DFT results

| Formula | Space group | Case | Functional | Theoretical band gap [eV] | experiment |
|---|---|---|---|---|---|
| diamond (C) | - | +1.2% (110) biaxial strain | HSE06 hybrid DFT | 5.22 | unstrained C (diamond, Fd-3m): band gap = 5.47 eV (300 K) |
| hexagonal Ru2Ni | P-62m | - | HSE06 hybrid DFT | 0.00 | - |